DFT results

r2SCAN+rVV10 run on amorphous HfO₂ surface bearing 6.7 OH groups per nm², reaction C5H10F3OSi* + H* → C5H11F3OSi at a full inhibitor layer of (dimethylamino)dimethyl(3,3,3-trifluoropropyl)silane (bound by SiMe2(C2H4CF3)(NMe2) + H* → SiC5H10F3* + C2H7N; 1.7 per nm²), A = 1.19 nm² per cell (remark: one patch of a glass that a learned potential made) finished: net Bader charge of the reacting Hf atom at the TS = 2.70 e, net Bader charge of the reacting H atom at the TS = 0.66 e
transition-state theory on r2SCAN+rVV10 run on clean Co(0001) surface, MoCl5 adsorbed on a full inhibitor layer of butylphosphonic acid (bound by BuPO3H2 → PC4H10O3* + ½ H2; 5.4 per nm²), 1.47 nm² supercell, gas pressure 10 Pa (remark: not checked against measurements; the adsorbed precursor is ionized, so this holds only at about one per cell; with estimated vibrations) finished: log10(θ) at adsorption-desorption equilibrium for the intact molecule, 400 °C, reactions ignored = -6.5
transition-state theory on rev-vdW-DF2//r2SCAN+rVV10 run on clean TiN(100), reaction Ru(EtCp)2 → C14H17Ru* + H* (by C-H scission, on the surface's metal atoms; Ru(EtCp)2 = bis(ethylcyclopentadienyl)ruthenium) at a full inhibitor layer of benzaldehyde (bound by benzaldehyde → benzaldehyde*; 2.2 per nm²), 1.78 nm² supercell, gas pressure 10 Pa (remark: not checked against measurements; from a constrained structure, not a true saddle; its electronic state is in doubt; with estimated vibrations) finished: activation energy of the reaction from the adsorbed state, from the local Arrhenius slope at 250 °C = 1.58 eV, log k (base 10, k in s⁻¹) for the surface reaction from the adsorbed state at 250 °C = -1.8, log10 of the reaction probability at 250 °C = -13.7
r2SCAN+rVV10 run on amorphous Si3N4 with 4.3 NH2 and 4.3 NH per nm², carrying the product of N-H* + Ru(acac)2(CO)2 → N-Ru(acac)(CO)2* + Hacac, H2 adsorbed, 2.33 nm² cell (remark: one patch of a glass that a learned potential made; the precursor's own reaction is doubtful; the slab has a lower form) finished: closest approach of the molecule's H to any surface Ru atom = 1.82 Å, adsorption-induced strain of the molecule's most stretched H–H bond = 10 %, net Bader charge on the adsorbed molecule = 0.03 e
r2SCAN+rVV10 run on bare Cu(111), (1-ethyl-1,4-cyclohexadiene)(ethylbenzene)ruthenium adsorbed on a full inhibitor layer of butanethiol (bound by BuSH → C4H9S* + ½ H2; 6.1 per nm²), less one molecule per cell,, 1.48 nm² cell (remark: not checked against measurements) finished: energy of molecular adsorption, with negative values meaning bound = -0.68 eV
r2SCAN+rVV10 run on amorphous Al2O3 with 7.2 OH per nm², reaction [C5H7O2]* + Mo(NMe2)4 → NMe2* + [C5H7O2]Mo(NMe2)3* (Mo(NMe2)4 = tetrakis(dimethylamido)molybdenum) at a full inhibitor layer of acetylacetone (enol) (bound by Hacac + OH* → C5H7O2* + H2O; 3.6 per nm²), 1.11 nm² cell (remark: not checked against measurements; from a constrained structure, not a true saddle; one patch of a glass that a learned potential made; the slab has a lower form; the top may be a constrained point on the way into the layer) finished: apparent barrier (transition state vs. separated reactants) = 1.96 eV
r2SCAN+rVV10 run on amorphous MoO₃ with an OH density of 4.1 nm⁻², as a model of native Mo oxide, (1,3-cyclohexadiene)(p-cymene)ruthenium adsorbed, A = 1.46 nm² per cell (remark: not checked against measurements; one patch of a glass that a learned potential made) finished: energy of molecular adsorption, with negative values meaning bound = -1.97 eV
transition-state theory on r2SCAN+rVV10 run on clean Ru(0001) surface, reaction HfCp(NMe2)3 → C11H22HfN3* + H* (by C-H scission; HfCp(NMe2)3 = (cyclopentadienyl)tris(dimethylamido)hafnium) at a full inhibitor layer of (dimethylamino)dimethyl(octyl)silane (bound by SiMe2(nOct)(NMe2) → SiC12H28N* + ½ H2; 1.9 per nm²), less one molecule per cell,, 1.57 nm² supercell, gas pressure 10 Pa (remark: not checked against measurements; the reference layer relaxed to a lower form; with estimated vibrations) finished: activation energy of the reaction from the adsorbed state, from the local Arrhenius slope at 250 °C = 0.88 eV, log10 of the prefactor of the reaction from the adsorbed state in s⁻¹ at 250 °C = 8.4, log k (base 10, k in s⁻¹) for the surface reaction from the adsorbed state at 250 °C = -0.2, log10 of the backward rate constant (s⁻¹) at 250 °C = 5.8, log10 of the reaction probability at 250 °C = -6.5
optB88-vdW//r2SCAN+rVV10 run on W(110) surface covered by half a monolayer of oxygen on triply coordinated sites in a (2×1) pattern, reaction MoOCl4 → MoOCl3* + Cl*, A = 1.13 nm² per cell (remark: not checked against measurements; a structure isn't fully relaxed) finished: final-state energy with products adsorbed, relative to reactants at infinite separation = -3.31 eV
transition-state theory on HSE06-D3(BJ)//r2SCAN+rVV10 run on methylated a-SiO₂ slab modeling SiOCH, bearing 2.8 Si-CH₃ groups and 1.4 OH groups per nm², reaction C10H23Si* + H2 → C10H24Si + H* at a full inhibitor layer of (dimethylamino)dimethyl(octyl)silane (bound by SiMe2(nOct)(NMe2) + H* → SiC10H23* + C2H7N; 0.7 per nm²), 1.45 nm² supercell, gas pressure 10 Pa (remark: r2SCAN+rVV10 missed its lab check on layers' densities and losses; crowded by its periodic images; one patch of a glass that a learned potential made; the slab may have a lower form) finished: activation energy of the reaction from the adsorbed state, from the local Arrhenius slope at 250 °C = 2.62 eV, log k (base 10, k in s⁻¹) for the surface reaction from the adsorbed state at 250 °C = -14.2, log10 of the backward rate constant (s⁻¹) at 250 °C = -4.0, log10 of the reaction probability at 250 °C = -27.1
transition-state theory on rev-vdW-DF2//r2SCAN+rVV10 run on Cu2O(100) with 5.6 bridging OH per nm² (a model of copper's native oxide), carrying the product of O-H* + WCl5 → O-WCl4* + HCl, reaction WCl4* + H2 → WHCl3* + HCl, 1.43 nm² cell, gas at 10 Pa (remark: not checked against measurements) finished: activation energy of the reaction from the adsorbed state, from the local Arrhenius slope at 250 °C = 1.15 eV, log k (base 10, k in s⁻¹) for the surface reaction from the adsorbed state at 250 °C = 2.1, log10 of the backward rate constant (s⁻¹) at 250 °C = 9.5, Arrhenius activation energy for desorption of the gaseous product at 250 °C = 0.32 eV, log10 of the desorption rate constant of the gaseous product in s⁻¹ at 250 °C = 11.7, log10 of the reaction probability at 250 °C = -14.1
optB88-vdW//r2SCAN+rVV10 run on Mo(110) surface covered by half a monolayer of oxygen on triply coordinated sites in a (2×1) pattern, reaction Hf(NMe2)4 → C8H23HfN4* + H* (by C-H scission, on the surface's metal atoms; Hf(NMe2)4 = tetrakis(dimethylamido)hafnium) at a full inhibitor layer of aniline (bound by aniline → C6H6N* + ½ H2; 3.9 per nm²), A = 1.82 nm² per cell (remark: not checked against measurements; the inhibitors move aside, over an unknown barrier) finished: apparent barrier (transition state vs. separated reactants) = 0.58 eV, activation barrier from the adsorbed state = 1.56 eV, ΔETS, inhibited minus uninhibited surface, each at its best site = 2.81 eV
r2SCAN+rVV10 run on hydroxylated wurtzite ZnO(0001) (5.6 bridging OH/nm²), reaction Hf(NMe2)4 → Hf(NMe2)3* + NMe2* (Hf(NMe2)4 = tetrakis(dimethylamido)hafnium) at a full inhibitor layer of (dimethylamino)trimethylsilane (bound by SiMe3(NMe2) + H* → SiC3H9* + C2H7N; 2.8 per nm²), less one molecule per cell,, A = 1.44 nm² per cell (remark: not checked against measurements; a lower path may exist; a surface atom is drawn up, over an unknown barrier; from a constrained structure, not a true saddle; the polar slab has an unscreened field; the top may be a constrained point on the way into the layer) finished: apparent barrier (transition state vs. separated reactants) = -0.30 eV, ΔETS, inhibited minus uninhibited surface, each at its best site = 2.72 eV
rev-vdW-DF2//r2SCAN+rVV10 run on bare c-TaN(100) (distorted), reaction HfCp(NMe2)3 → C11H22HfN3* + H* (by C-H scission, on the surface's metal atoms; HfCp(NMe2)3 = (cyclopentadienyl)tris(dimethylamido)hafnium), A = 1.54 nm² per cell (remark: r2SCAN+rVV10 missed its lab check on barriers; a structure isn't fully relaxed; its electronic state is in doubt; the ideal slab's distortion is peculiar to this cell) finished: apparent barrier (transition state vs. separated reactants) = -1.79 eV
r2SCAN+rVV10 run on model of the native oxide film on cobalt, wurtzite CoO(0001) with bridging OH at a surface density of 5.7 nm⁻², full inhibitor layer of bis(dimethylamino)dimethylsilane (bound by SiMe2(NMe2)2 + H* → SiC4H12N* + C2H7N), A = 1.40 nm², θ = 2.8 molecules nm⁻² (remark: this form may be reached only by further steps) finished: average Si-O distance in the surface bonds = 1.62 Å, mean Q_Bader of a molecule's largest adsorbed fragment = 0.80 e, change in surface dipole moment per simulation cell from the uninhibited surface (positive when its positive end faces outward) = 0.76 e Å
transition-state theory on optB88-vdW//r2SCAN+rVV10 run on model native oxide of W (amorphous WO₃, 4.1 OH per nm²) bearing O-MoOCl₃* from O-H* + MoOCl₄ → O-MoOCl₃* + HCl, reaction MoOCl3* + H2 → MoHOCl2* + HCl, 1.46 nm² supercell, gas pressure 10 Pa (remark: not checked against measurements; one patch of a glass that a learned potential made; the precursor's own reaction is doubtful; the reference surface relaxed to a lower form) finished: log10 of the net rate per site in s⁻¹ at 150 °C, ignoring competing reactions = -13.7, log10 of the net rate per site in s⁻¹ at 250 °C, ignoring competing reactions = -10.6, log10 of the net rate per site in s⁻¹ at 350 °C, ignoring competing reactions = -8.6, log10 of the net rate per site in s⁻¹ at 450 °C, ignoring competing reactions = -7.1
rev-vdW-DF2//r2SCAN+rVV10 run on Si(100)-(2×1), with one H on each dimer atom, reaction Si-H* + Mo(NtBu)2(NMe2)2 → Si-Mo(NtBu)2(NMe2)* + HNMe2 (Mo(NtBu)2(NMe2)2 = bis(tert-butylimido)bis(dimethylamido)molybdenum), 2.36 nm² cell (remark: r2SCAN+rVV10 missed its lab check on barriers; a higher saddle may lie on the way) finished: activation barrier from the adsorbed state = 0.50 eV, apparent barrier (transition state vs. separated reactants) = -0.13 eV